Computed values

[r2SCAN+rVV10] 12.8 Cl atoms nm⁻² on initially bare CoSi2(111) ending in a Si-Co-Si trilayer, 1.10 nm² cell (remark: a rebuilt layer, which a real surface needn't reach): Q_Bader (mean, before modification) of surface Si that ends up bonded to 1 added Cl = 0.41 e, post-modification mean Bader charge of surface Si bound to 1 added Cl = 0.86 e, mean Si–Co back-bond length before modification, for back bonds that stay intact, surface Si bonded to 1 of the added Cl = 2.264 Å, mean Si–Co back-bond length after modification, intact back bonds of surface Si bonded to 1 added Cl = 2.394 Å
[r2SCAN+rVV10] Ge(111), with one H on each top Ge atom, after adsorbing 0.8 O per nm², 1.25 nm² cell: Q_Bader (mean, before modification) of surface Ge that ends up bonded to 1 added O = 0.31 e, post-modification mean Bader charge of surface Ge bound to 1 added O = 0.65 e, mean interatomic distance, prior to modification, along the Ge–Ge back bonds that stay intact, for surface Ge binding 1 added O = 2.438 Å, average length of the unbroken Ge–Ge back bonds after surface modification, for surface Ge atoms with 1 added O attached = 2.442 Å
[r2SCAN+rVV10] initially bare anatase TiO2(001), after adsorbing 10.9 HCl per nm², 1.28 nm² cell (remark: a rebuilt layer, which a real surface needn't reach; the starting surface has a lower form): Q_Bader (mean, before modification) of surface O that ends up bonded to 1 added H = -1.14 e, post-modification mean Bader charge of surface O bound to 1 added H = -1.24 e, mean O–Ti back-bond length before modification, for back bonds that stay intact, surface O bonded to 1 of the added H = 1.960 Å, mean O–Ti back-bond length after modification, intact back bonds of surface O bonded to 1 added H = 2.001 Å
[r2SCAN+rVV10] bare InP(110) following nitrogen adsorption, 2.7 × 10¹⁴ cm⁻² N added, 1.47 nm² cell (remark: a rebuilt layer, which a real surface needn't reach): Q_Bader (mean, before modification) of surface In that ends up bonded to 1 added N = 0.91 e, post-modification mean Bader charge of surface In bound to 1 added N = 1.14 e, mean In–P back-bond length before modification, for back bonds that stay intact, surface In bonded to 1 of the added N = 2.551 Å, mean In–P back-bond length after modification, intact back bonds of surface In bonded to 1 added N = 2.529 Å